Computed values

Formula & System & Theory & Remark & Result \\
\hline
bare Cu(100) & ordered monolayer of the amine C18H39N (R-NH2 → RNH2*, R = octadecyl), 5.26 molecules per nm², 2 per cell & optB88-vdW on rev-vdW-DF2 geometries & this kind of calculation missed its lab check; such changes were mostly too negative; noisy by about 0.05 eV; not every molecule is bonded to the surface & work function change upon coating -2.17 eV \\
bare Mo(110) & ordered monolayer of the phosphonic acid C4H11O3P (R-PO(OH)2 → RPO3H* + ½ H2, R = butyl), 3.58 molecules per nm², 1 per cell & r2SCAN+rVV10 on rev-vdW-DF2 geometries & this kind of calculation missed its lab check; such changes were mostly too negative & work function change upon coating -1.92 eV \\
unmodified tungsten (110) & ordered monolayer of the thiol C12H23F3S (R-SH → RS* + ½ H2, R = 12,12,12-trifluorododecyl), 3.54 molecules/nm², 1 per cell & r2SCAN+rVV10 on rev-vdW-DF2 geometries & this kind of calculation missed its lab check; such changes were mostly too negative & work function change upon coating -1.66 eV \\
adsorbate-free monoclinic HfO2(001) surface & ordered monolayer of the phosphonic acid C12H11O3P (R-PO(OH)2 → RPO3H* + H*, R = biphenyl-4-yl, H* on a surface anion), 3.79 molecules/nm², 2 per cell & rev-vdW-DF2 & this kind of calculation missed its lab check; such changes were mostly too negative; includes a rearrangement of the surface & work function change upon coating (vacuum level shift, no band bending) -1.89 eV \\
bare α-Al2O3(0001) & ordered monolayer of the amine C4H11N (R-NH2 → RNH2*, R = butyl), 5.11 molecules per nm², 1 per cell & BEEF-vdW on rev-vdW-DF2 geometries & this kind of calculation missed its lab check; such changes were mostly too negative & work function change upon coating (vacuum level shift, no band bending) -3.71 eV \\